non-crystalline InGaZnO4 formed by cooling at 3 kelvin per picosecond, O atom (bonded to 1 Ga and 2 Zn at 1.82 to 1.96 Å), melt-quench model no. 1, without defects / HSE06 on r2SCAN geometries (remark: such values missed their lab check; a learned potential made the glass) / C_Q(¹⁷O) -4.51 MHz